compound, space group, method, Bader volume averaged over Ni sites [Å3], Bader volume averaged over In sites [Å3], Bader volume averaged over Ga sites [Å3]
Ni₂InGa₂, "P3̄m1, #164", r2SCAN, 13.6, 17.1, 15.6